First-principles data

Task: estimate the DFT (PBE) result for Rb2AgInBr3Cl3 (Fmm2) (remark: doubtful: it includes the strain energy of another functional's geometry).
Answer: mixing enthalpy with respect to Fm-3m Rb2AgInBr6 and Fm-3m Rb2AgInCl6 4.150 meV atom⁻¹